Computed values

crystal  space group  functional  shortest interatomic distance involving Mo [Å]
MoN  C2/m  r2SCAN+D3(BJ)  2.077